According to r2SCAN, Cr4 Ga1 In1 N2 (P-6m2) has a net magnetization of 0.00 μB/atom.
At the r2SCAN level, As1 Cr1 Ni14 (P4/mmm) shows a net magnetization of 0.30 μB/atom.
At the r2SCAN level, V3Au2 (I4/mmm) shows a net magnetization of 0.00 μB/atom.
According to r2SCAN, Ba1 Ca6 Sr2 (P-6m2) has a net magnetization of 0.00 μB/atom.
At the r2SCAN level, Sc2Cr4Ni3C3 (C2/c) shows a net magnetization of 0.56 μB/atom.
According to r2SCAN, Ag2 S4 Tl2 U1 (C2/m) has a net magnetization of 0.22 μB/atom.
According to r²SCAN+U, Ba1 Co6 Cu2 O24 Sr7 (Amm2) has a net magnetization of 0.42 μB/atom.
According to r²SCAN+rVV10, Mn1 Te3 Zr1 (P2_1/m) has a net magnetization of 0.00 μB/atom.
According to r²SCAN+U, Cr2 O13 P3 (P2_1/c) has a net magnetization of 0.06 μB/atom.
At the r²SCAN+rVV10 level, Ag1 Ba6 I5 (C2/m) shows a net magnetization of 0.00 μB/atom.
At the r2SCAN level, CaCo6P4 (P-6m2) shows a net magnetization of 0.00 μB/atom.
At the r2SCAN level, BaVNiP2 (I-4m2) shows a net magnetization of 0.21 μB/atom.
According to r2SCAN, Cu2 Na2 O11 Si4 (P-1) has a net magnetization of 0.00 μB/atom.
According to r²SCAN+U, CsK2YbCr2O8 (Cm) has a net magnetization of 0.07 μB/atom.
According to r2SCAN, NpMgPd6 (P4/mmm) has a net magnetization of 0.00 μB/atom.
At the r²SCAN+U level, Cr1 O6 Rb1 U1 (P2_1/c) shows a net magnetization of 0.00 μB/atom.